* gas-phase C3F8 fragmentation yielding C2F5 and CF3, parent molecule: octafluoropropane: r2SCAN-D4//ωB97X-D3(BJ) (remark: not checked against measurements) bond dissociation energy D_0 3.59 eV
* a-InGaZnO4 (cooling rate 270 K/ps), O atom (bonded to 1 In and 2 Ga at 1.87 to 2.15 Å), defect-free, quenched sample 8: r²SCAN (remark: such values missed their lab check; a learned potential made the glass) oxygen-17 quadrupolar coupling C_Q 5.69 MHz, EFG asymmetry parameter η 0.31
* substitutional Cl at the O site in a-InGaZnO with In:Ga:Zn = 2:1:1, at an O site originally bonded to In at 2.10 Å, In at 2.17 Å, In at 2.19 Å, In at 2.38 Å, Fermi level at the conduction band minimum, against ½Cl2 and ½O2: HSE06 (relaxed in HSE06) (remark: a learned potential made the glass; not checked against measurements; one site in one model) formation energy in charge state +1 1.91 eV, formation energy in charge state -1 2.13 eV
* bare, unpassivated (10-10) AlN, surface Al atom (bonded to 3 N, and to O of the adsorbate; 0.1 Å above the adsorbate-free surface's top heavy atom) beside reacted iPrOH (split into C3H7O (on Al) and H (on N)), coverage 1.08 per nm²: PBEsol ΔSCF on r2SCAN+rVV10 geometries (remark: its lab check passed, but had no case like this; its calibration, in a metal, may not carry over; other products may be lower) E_B(Al 2p3/2) (adsorbate-free surface E_vac = 0, calibrated to one experimental line) 77.80 eV